DFT results

At the DFT-HSE06 level, high-pressure clinoenstatite (magnesium metasilicate) [C2/c] ([001]–[010] shear strain: +3.6%) shows a calculated E_gap of 6.65 eV. When unstrained MgSiO3 (enstatite, Pbca) is measured, the band gap is 8.8 eV (300 K, normal-incidence specular reflectance).

According to HSE06+D3, C6H6INO [P2_1] (external pressure of 1 GPa) has a calculated E_gap of 4.27 eV.

According to rev-vdW-DF2, Bi2CuZr6 [P-62m] has a calculated E_gap of 0.00 eV.

According to DFT-r2SCAN, MnCoF6 [R-3] has a calculated E_gap of 0.79 eV.